{"formula": "Bi2SiO5", "sg": "Cmc21", "xc": "r2SCAN", "electron DOS mass [m_0]": 0.67, "DOS effective mass m_d* for holes [m_0]": 2.12, "smallest splitting between the lowest and next conduction bands near the conduction band minimum [eV]": 0.92, "smallest principal value of the conduction-band effective mass tensor [m_0]": 0.37, "electron effective mass in the heaviest direction [m_0]": 3.23, "energy separation between the CBM and the opposite-spin conduction band edge [eV]": 0.00}